Computed values

HSE06 gives trivalent Si center back-bonded to two Si atoms and one O atom near the Si(001)/SiO₂ interface (1.2 Å into the Si from interface 1, total charge 0, reaction: Si• + H2O → Si-OH + H) (remark: one path at one site in one model; the released atom ends up bonded, not free; an end point may not be fully relaxed; the path dips below its start; not checked against measurements) an initial-state energy relative to the isolated neutral dangling bond and gas-phase H₂O of -0.12 eV.